Computed values

HSE06 gives Mg4Cd2TeSe5 in No. 1 (+2% uniaxial strain along [001], other dimensions held) a computed E_g^dir of 2.553 eV.
r2SCAN0+SOC predicts that MgIn2SeS3 in No. 1 (+3.6% uniaxial strain along [100], other dimensions held) has a computed E_g^dir of 3.581 eV.
HISS+SOC gives CaLaZnTaO6 in No. 8 a computed E_g^dir of 6.478 eV, a hole conductivity effective mass (directional harmonic mean) of 0.714 m₀, a VRH shear modulus G of 63.75 GPa, a Young's modulus (Voigt–Reuss–Hill average) of 169.3 GPa, a ν (Hill average) of 0.328 and an aggregate compressional wave velocity V_P of 5.963 km s⁻¹.
evGW0@PBEsol predicts that Ba2AlTaO6 in Fm-3m has a computed E_g^dir of 5.550 eV.
LDA predicts that wurtzite MgSe in P63mc has a computed E_g^dir of 2.323 eV. In experiments on MgSe (zinc blende, F-43m), the band gap is 4.05 eV (300 K).
GW (G0W0 from HSE06) gives Ag2SrGeCl6 in No. 146 a computed E_g^dir of 5.351 eV.
HISS gives MgHg4Se2Te3 in I-4m2 a computed E_g^dir of 0.721 eV and a hole conductivity effective mass (directional harmonic mean) of 0.155 m₀.
TASK gives TeAsBr in P63mc (on the lattice of TeAsCl) a computed E_g^dir of 1.335 eV.
HSE06 gives TiMnRhGe in No. 216 a computed E_g^dir of 1.517 eV.
GW (G0W0 from HSE06) gives CaMoSe4 in No. 88 (on the lattice of SrMoSe4) a computed E_g^dir of 1.388 eV.
HSE06+D3(BJ) predicts that HfZrTiS6 in P3m1 (+0.75% uniaxial strain along [11-20]) (remark: doubtful) has a computed E_g^dir of 1.032 eV, an E(ε) − E(0) of 0.524 meV atom⁻¹ and an axial stress under uniaxial loading (tensile positive) of 1.117 GPa.
TASK predicts that AgGaSe2O8 in No. 12 (-1% biaxial strain in the (001) plane) has a computed E_g^dir of 2.694 eV.
HSE06 predicts that Mg4ZnO5 in R-3m (-0.8% biaxial strain in the (0001) plane) has a computed E_g^dir of 5.383 eV.
GLLB-SC gives zinc hexafluorotitanate in No. 225 a computed E_g^dir of 7.201 eV.
mBJ predicts that SrSnS3 in Pnma (on the lattice of CaSnS3) has a computed E_g^dir of 1.448 eV.
GW (G0W0 from r2SCAN) predicts that ordered Cd0.75Mg0.25S0.75Te0.25 in No. 160 has a computed E_g^dir of 2.256 eV.